{"formula": "trigonal gadolinium lutetium copper germanide GdLuCu₂Ge₂", "sg": "P3m1", "xc": "r2SCAN", "nearest neighbours (Cu–Ge) [Å]": 2.45, "nearest neighbours (Lu–Cu) [Å]": 2.83, "nearest neighbours (Gd–Ge) [Å]": 2.97}
{"formula": "rhombohedral intermetallic Ba₃Ag₂", "sg": "R3̄", "xc": "r2SCAN", "magnetisation [T]": 0.015, "spin polarisation at Fermi level [%]": 9}
{"formula": "tetragonal intermetallic Ca₅Cu₂Zn", "sg": "I4/mcm", "xc": "r2SCAN", "electrons per atom (filled shells, Cu 3d)": 9.9, "band centre from the Fermi level (filled shells, Cu 3d) [eV]": -3.03, "electrons per atom (filled shells, Zn 3d)": 10, "band centre from the Fermi level (filled shells, Zn 3d) [eV]": -7.10}
{"formula": "triclinic Nd(NH₂SO₃)₃·2H₂O", "sg": "P1̄", "xc": "r2SCAN+rVV10 shifted to the HSE06 gap", "remark": "4f levels left out", "onset of direct absorption at 1 per μm [eV]": 7.57, "calculated onset above band gap [eV]": 0.11, "onset of direct absorption at 10 per μm [eV]": 7.84, "direct absorption at 589 nm [per μm]": 0.00, "efficiency of an ideal solar cell 0.5 μm thick by direct absorption [%]": 0.0}
{"formula": "tetragonal Cs₂(N₃)Br", "sg": "P4/mbm", "xc": "r2SCAN+rVV10 shifted to the HSE06 gap", "refractive index at long wavelengths": 1.74, "electronic permittivity": 3.04, "refractive index at 589 nm": 1.78, "birefringence at long wavelengths": 0.172, "birefringence at 589 nm": 0.191, "Abbe number": 33}
{"formula": "monoclinic RbBSe₃", "sg": "P2₁/c", "xc": "r2SCAN+rVV10", "mean electron mass [m_e]": 1.70}
{"formula": "rhombohedral intermetallic BaCa₂Mg₉", "sg": "R3̄m", "xc": "r2SCAN", "interband ε2 (0.5 eV)": 91, "interband ε2 (0.75 eV)": 61, "interband ε2 (1 eV)": 40, "interband ε2 (1.25 eV)": 27, "interband ε2 (1.5 eV)": 15, "interband ε2 (2 eV)": 11}
{"formula": "monoclinic Y₆SnP₂S₃", "sg": "C2/m", "xc": "r2SCAN", "resistivity times mean free path along worst axis [×10⁻¹⁶ Ω m²]": 26.6}
{"formula": "orthorhombic CuMnSbS₄", "sg": "Imma", "case": "121Sb Mössbauer parameters", "xc": "r2SCAN", "isomer shift against InSb (Sb) [mm/s]": -2.80, "quadrupole coupling (Sb) [mm/s]": -1.01, "field gradient Vzz (Sb) [×10²¹ V/m²]": 2.30, "field gradient's asymmetry (Sb)": 0.40}
{"formula": "hexagonal BaZnOTe", "sg": "P6₃mc", "xc": "r2SCAN+rVV10 shifted to the HSE06 gap", "refractive index at long wavelengths": 2.34, "electronic permittivity": 5.47, "refractive index at 589 nm": 2.49, "birefringence at long wavelengths": 0.220, "birefringence at 589 nm": 0.306, "Abbe number": 11}
{"formula": "triclinic strontium bismuth vanadium oxide SrBiVO₅", "sg": "P1̄", "xc": "r2SCAN", "distance to the next valence band [eV]": 0.52}
{"formula": "tetragonal scandium palladium silicide ScPd₂Si₂", "sg": "P4/nmm", "xc": "r2SCAN", "wavelength (dip in reflectance) [nm]": 500, "reflectance (dip in reflectance) [%]": 45}
{"formula": "cubic intermetallic Pd₄Al", "sg": "P2₁3", "xc": "r2SCAN", "remark": "metallic, and in good metals electrons carry most of the heat", "bulk over shear modulus": 3.94, "longitudinal sound speed [km/s]": 4.81, "transverse sound speed [km/s]": 2.09, "mean sound speed [km/s]": 2.36, "Debye temperature [K]": 287, "minimum lattice thermal conductivity [W/(m K)]": 0.83}
{"formula": "Ho5Mg24", "sg": "I-43m", "xc": "r2SCAN", "mean Bader basin volume (Ho) [Å³]": 25.3, "mean Bader basin volume (Mg) [Å³]": 20.6}
{"formula": "tetragonal intermetallic Nb₄CrRu₃", "sg": "P4/mmm", "xc": "r2SCAN", "interband ε2 (0.5 eV)": 90, "interband ε2 (0.75 eV)": 46, "interband ε2 (1 eV)": 37, "interband ε2 (1.25 eV)": 35, "interband ε2 (1.5 eV)": 37, "interband ε2 (2 eV)": 33}
{"formula": "SrCa2Ti2O7", "sg": "P42/mnm", "xc": "r2SCAN shifted to the HSE06 gap", "onset of direct absorption at 1 per μm [eV]": 3.87, "calculated onset above band gap [eV]": 0.30, "onset of direct absorption at 10 per μm [eV]": 4.53, "direct absorption at 589 nm [per μm]": 0.00, "efficiency of an ideal solar cell 0.5 μm thick by direct absorption [%]": 0.2}
{"formula": "triclinic Tl₂AuSbBr₆", "sg": "P1", "case": "121Sb Mössbauer parameters", "xc": "r2SCAN+rVV10", "isomer shift against InSb (Sb) [mm/s]": -9.28, "quadrupole coupling (Sb) [mm/s]": -0.70, "field gradient Vzz (Sb) [×10²¹ V/m²]": 1.60, "field gradient's asymmetry (Sb)": 0.83}
{"formula": "Nb2AuGa3", "sg": "P63/mmc", "xc": "r2SCAN", "permittivity at 633 nm (ε1)": 11, "permittivity at 633 nm (ε2)": 25}
{"formula": "triclinic C₂₆H₂₉NO₆", "sg": "P1", "xc": "r2SCAN+rVV10", "mean Bader basin volume (C) [Å³]": 9.0, "mean Bader basin volume (H) [Å³]": 5.9, "mean Bader basin volume (O) [Å³]": 16.4, "mean Bader basin volume (N) [Å³]": 8.3}
{"formula": "Ba4P2Se", "sg": "I41/amd", "xc": "r2SCAN+rVV10", "mean Bader charge (Ba) [e]": 1.31, "mean Bader charge (P) [e]": -1.86, "mean Bader charge (Se) [e]": -1.49}
{"formula": "monoclinic hemisodium phosphate (Na(H₃PO₄)(H₂PO₄))", "sg": "P2₁/c", "xc": "r2SCAN", "field gradient Vzz (Na) [×10²¹ V/m²]": -0.52, "field gradient's asymmetry (Na)": 0.79, "quadrupole coupling size (Na) [MHz]": 1.30, "highest NQR line (Na) [MHz]": 0.715}
{"formula": "cubic intermetallic NpCd₁₁", "sg": "Pm3̄m", "xc": "r2SCAN", "calculated band gap [eV]": 0.00}
{"formula": "orthorhombic yttrium ruthenium boride Y₂RuB₁₀", "sg": "Pbam", "xc": "r2SCAN", "elastic constant (C44) [GPa]": 65.2, "elastic constant (C55) [GPa]": 59.4, "elastic constant (C66) [GPa]": 218}
{"formula": "orthorhombic intermetallic ScPtAl₄", "sg": "Cmcm", "xc": "r2SCAN", "interband ε2 (3 eV)": 16, "interband ε2 (5 eV)": 7.8}